Ni3In [Pm-3m]
functional: SevenNet-0 (machine-learned potential)
remark: without LO-TO splitting
highest zone-center phonon: 225 cm-1

VRuPtAu [Pmmm]
functional: DFT-r2SCAN
remark: doubtful; without LO-TO splitting
highest zone-center phonon: 210 cm-1